{"compound": "Ni7Ge2Si2", "space_group": "P3m1", "method": "vdW-DF-C09", "electronic DOS in a window of about ±0.4 eV centered on the Fermi energy [states/eV per atom]": 0.526}
{"compound": "Sb2CrO2S3", "space_group": "I4/mmm", "system": "moments aligned ferromagnetically", "method": "HISS", "electronic DOS in a window of about ±0.4 eV centered on the Fermi energy [states/eV per atom]": 0.202, "spin polarisation near the Fermi level [%]": 34.41, "max. atomic spin moment ms [μB]": 2.893}
{"compound": "Fe3Ir2PdNi6", "space_group": "Pmm2", "system": "(001) biaxial strain, ε = +1.2%", "method": "r2SCAN meta-GGA", "magnetization M [μB/atom]": 1.25}
{"compound": "HfFePd6", "space_group": "P4/mmm", "method": "r2SCAN meta-GGA", "remark": "not the ground state", "magnetization M [μB/atom]": 0.55}
{"compound": "antiperovskite Ca3SnO", "space_group": "Pm-3m", "method": "r2SCAN-L", "E_f [eV atom⁻¹]": -1.74}
{"compound": "HfTa2Ge2", "space_group": "P4/mbm", "system": "[110] axis strained uniaxially by +2%", "method": "rMS-RPBEl", "electronic DOS in a window of about ±0.2 eV centered on the Fermi energy [states/eV per atom]": 0.281}
{"compound": "BaCuTiH6", "space_group": "F-43m", "method": "DFT (PBEsol)", "electronic DOS in a window of about ±0.2 eV centered on the Fermi energy [states/eV per atom]": 0.852, "spin polarisation near the Fermi level [%]": 87.27, "max. atomic spin moment ms [μB]": 0.700}
{"compound": "Ba2LaTaO6", "space_group": "R-3", "system": "[1-100] axis strained uniaxially by -0.75%", "method": "AM05", "remark": "doubtful", "hole effective mass (harmonic mean over directions) [mₑ]": 1.652}
{"compound": "Ti6IrBi", "space_group": "Pm-3", "system": "at 3 GPa", "method": "r2SCAN meta-GGA", "electronic DOS in a window of about ±0.2 eV centered on the Fermi energy [states/eV per atom]": 0.990}
{"compound": "MgCdGe2As4", "space_group": "C2", "system": "C2 order", "method": "HSE06 hybrid DFT", "ρ [g/cm^3]": 4.828, "average nearest-neighbour interatomic distance [Å]": 2.489, "cell length a [Å]": 8.454, "b-axis lattice constant [Å]": 11.21, "lattice constant c [Å]": 13.36, "conventional unit-cell parameter β [deg]": 108.4}
{"compound": "AuAg3", "space_group": "Pmm2", "method": "DFT-LDA", "remark": "doubtful: it includes the strain energy of another functional's geometry", "E_f [eV atom⁻¹]": -0.02}
{"compound": "SrPdIrAl5", "space_group": "Imm2", "method": "HSE06 hybrid DFT", "theoretical E_gap [eV]": 0.00}
{"compound": "Cs2ScRuO6", "space_group": "Fm-3m", "method": "MACE-MPA-0 (machine-learned potential)", "longitudinal wave velocity of the polycrystalline aggregate [km s⁻¹]": 5.682, "transverse acoustic velocity vT in polycrystalline form [km s⁻¹]": 3.074, "Debye temperature (elastic) [K]": 419.9}
{"compound": "BaAl2In2O7", "space_group": "P63/m", "system": "at 4.5 GPa", "method": "HSE06+BSE", "real part of the complex refractive index at 589 nm with excitonic effects": 1.847}
{"compound": "V4Mo3", "space_group": "R-3m", "method": "DFT (PBEsol)", "electronic DOS in a window of about ±0.2 eV centered on the Fermi energy [states/eV per atom]": 0.849}
{"compound": "Pt5LiAg2", "space_group": "I4/mmm", "system": "(001) biaxial strain, ε = +1.5%", "method": "r2SCAN meta-GGA", "lattice strain perpendicular to the (001) planes [%]": -1.774}
{"compound": "ScBiO2", "space_group": "R-3m", "method": "OFR2", "electronic DOS in a window of about ±0.2 eV centered on the Fermi energy [states/eV per atom]": 0.121}
{"compound": "Rb2CuRhF6", "space_group": "Fm-3m", "method": "BLYP", "remark": "doubtful: it includes the strain energy of another functional's geometry", "E_f [eV atom⁻¹]": -2.19}
{"compound": "Pt3Te2", "space_group": "R32", "method": "DFT-LDA", "electronic DOS in a window of about ±0.2 eV centered on the Fermi energy [states/eV per atom]": 0.312}
{"compound": "TiTaO4", "space_group": "P21/c", "method": "M06-SX", "magnetization M [μB/atom]": 0.17}
{"compound": "ScHfZr2N4", "space_group": "P2/m", "method": "DFT (PBEsol)", "cell length a [Å]": 5.523, "b-axis lattice constant [Å]": 3.193, "lattice constant c [Å]": 5.538, "ρ [g/cm^3]": 8.327, "average nearest-neighbour interatomic distance [Å]": 2.246, "conventional unit-cell parameter β [deg]": 109.4}
{"compound": "Zr4GaPbC2", "space_group": "P-6m2", "method": "DFT-LDA", "theoretical E_gap [eV]": 0.00}
{"compound": "HfMo6P4", "space_group": "P-6m2", "method": "r2SCAN meta-GGA", "E_f [eV atom⁻¹]": -0.60}
{"compound": "KNCO", "space_group": "R3m", "method": "vdW-DF-cx", "theoretical E_gap [eV]": 4.61}
{"compound": "MnFeNi6", "space_group": "P4/mmm", "system": "at 4 GPa", "method": "DFT (PBEsol)", "cell length a [Å]": 3.475, "lattice constant c [Å]": 13.94, "ρ [g/cm^3]": 9.130, "average nearest-neighbour interatomic distance [Å]": 2.447, "minimum first-shell distance around Ni [Å]": 2.436, "longest Ni–X distance (X = first-shell neighbor) [Å]": 2.486}
{"compound": "RbBrCl2", "space_group": "R-3m", "system": "(0001) biaxial strain, ε = +2%", "method": "HSE06 hybrid DFT", "cell length a [Å]": 6.299, "lattice constant c [Å]": 11.62, "ρ [g/cm^3]": 2.948, "average nearest-neighbour interatomic distance [Å]": 2.643, "minimum first-shell distance around Br [Å]": 2.381, "longest Br–X distance (X = first-shell neighbor) [Å]": 2.381}
{"compound": "Cu2HgSiS3Se", "space_group": "Cm", "method": "DFT-LDA", "E_f [eV atom⁻¹]": -0.47}
{"compound": "Cs2Rb2KCuSb2", "space_group": "R-3m", "method": "vdW-DF-cx", "hole effective mass (harmonic mean over directions) [mₑ]": 1.539}
{"compound": "In3Te4", "space_group": "R-3m", "system": "[0001] axis strained uniaxially by -1.5%", "method": "TM", "electronic DOS in a window of about ±0.2 eV centered on the Fermi energy [states/eV per atom]": 0.212}
{"compound": "BaSn2O3", "space_group": "C2/c", "system": "at 1 GPa", "method": "HSE06 hybrid DFT", "cell volume per atom [Å^3/atom]": 20.5}
{"compound": "TiMo8", "space_group": "I4/mmm", "method": "PET-OMat-S (machine-learned potential)", "elastic stiffness constant C44 [GPa]": 80.67, "Poisson's ratio from the Hill-averaged bulk and shear moduli": 0.316, "longitudinal wave velocity of the polycrystalline aggregate [km s⁻¹]": 6.170, "transverse acoustic velocity vT in polycrystalline form [km s⁻¹]": 3.199, "Debye temperature (elastic) [K]": 425.1}
{"compound": "AgAu2Al3In", "space_group": "Amm2", "method": "HSEsol", "electronic DOS in a window of about ±0.4 eV centered on the Fermi energy [states/eV per atom]": 0.323}